DFT results

r2SCAN+rVV10 gives NaCdAlCl6 in P312 an atomic volume of 23.4 Å³/atom.

r2SCAN meta-GGA gives intermetallic ScPt5Ga in P4/mmm an atomic volume of 16.1 Å³/atom.